Simulation summary

Task: estimate the LDA result for GeF2 (No. 62) (+3% biaxial strain in the (010) plane).
Answer: strain energy Es 3.211 meV/atom and mean in-plane normal stress in the tension-positive convention 1.141 GPa

Q: What does PET-OMat-S (machine-learned potential) give for Y2InAlN4 (No. 156)?
A: The average volume per atom is 15.9 A^3/atom.

Q: What does PBE0@PBE give for a sheet of CdTeMoO6 (+3% uniaxial strain in its plane, at right angles to a shortest lattice vector, other dimensions held)?
A: The computed Eg is 5.43 eV.

Task: estimate the revPBE result for NbZr3O8 (P-4m2) (remark: doubtful).
Answer: electronic density of states near the Fermi level (within about 0.4 eV) 0.255 states/eV per atom